Calculated properties

Q: What does PBEsol give for K2TeBr3I3 (R3m) (remark: doubtful)?
A: The directionally averaged hole effective mass (harmonic mean) is 0.910 mₑ.

Task: estimate the PBE result for LuCoMnO$_{4}$ (R3m, no. 160) (-1.5% biaxial strain in the (0001) plane).
Answer: unit-cell parameter a 3.397 angstrom, cell parameter along the c axis 25.15 angstrom, density ρ 6.992 g/cc, average nearest-neighbor distance 1.986 angstrom, shortest O nearest-neighbour distance 1.928 angstrom and maximum first-shell bond length around oxygen 2.019 angstrom

Task: estimate the PBEsol result for NbP (niobium phosphide) (I4$_{1}$md, no. 109) (at 4 GPa).
Answer: cell volume per atom 15.2 Å^3/atom

Q: What does PBEsol give for Li$_{8}$HfO$_{6}$ (R$\bar{3}$, no. 148) (+3% biaxial strain in the (0001) plane)?
A: The calculated E$_{g}$ is 5.23 eV.

Q: What does PET-OMat-S+D3(BJ) (machine-learned potential) give for GaAlPSb (Pmm2) (+2% biaxial strain in the (010) plane)?
A: The cell volume per atom is 25.0 Å^3/atom.

As measured, unstrained Co (fcc, Fm-3m) has a density of 8.8 g/cm³ (298 K). As measured, unstrained Co (β, fcc, Fm-3m) has a = 3.55 Å.
Q: What does PBE give for Co (cobalt) (Fm$\bar{3}$m, no. 225) (+1.5% uniaxial strain along [111])?
A: The unit-cell parameter a is 3.528 angstrom, the density ρ is 8.915 g/cc, the average nearest-neighbor distance is 2.480 angstrom, the shortest Co nearest-neighbour distance is 2.480 angstrom, the maximum first-shell bond length around cobalt is 2.510 angstrom and the mean transverse strain ε$_{trans}$ is -0.323 %.

Task: estimate the rev-vdW-DF2 result for WMoO6 (P21/m) (P21/m order with 33% unlike pairs).
Answer: ΔH$_{f}$ -2.15 eV per atom

Task: estimate the LDA result for K$_{5}$RbS$_{6}$ (Amm2, no. 38) (-4.5% biaxial strain in the (100) plane, other dimensions held).
Answer: calculated E$_{g}$ 1.20 eV

Task: estimate the PBEsol result for BaSrRu$_{2}$O$_{6}$ (Imm2, no. 44).
Answer: unit-cell parameter a 5.567 angstrom, lattice parameter b 7.875 angstrom, cell parameter along the c axis 5.610 angstrom, density ρ 7.064 g/cc and average nearest-neighbor distance 2.099 angstrom

Q: What does PBE give for zircon gadolinium vanadate?
A: The net magnetization is 1.17 μB per atom.

Task: estimate the PBE+D3(BJ) result for Cu2ZnCl6 (C2/m).
Answer: cell volume per atom 20.6 Å^3/atom

Q: What does PBEsol0 give for Pb$_{2}$ZrTiO$_{6}$ (PZT 50/50) (Pmm2, no. 25) (-4.5% uniaxial strain along [010])?
A: The calculated direct gap E$_{g}$,dir is 4.248 eV.